crystal  space group  functional  calculated widest gap near the Fermi level [eV]  calculated gap between filled and empty levels [eV]
Mg2Cd4S3Se3  #10  HSE  0.868  0.868